First-principles data

According to r²SCAN, interstitial B at the coincidence interface of Pnma NiSi(010) with Ta-terminated WC-type TaN(0001) (one solute atom per 1.42 nm², matched at 5:19 surface cells, rotated by 7.4°, TaN strained by 3.5% and -3%) (remark: not checked against measurements; an idealized interface, with no sites tried inside the TaN; the host has moments that may be an artifact; the conductor would break within itself first) has an E_seg^FS, interstitial solute from bulk NiSi to the NiSi fracture surface (negative = bound) of -2.30 eV.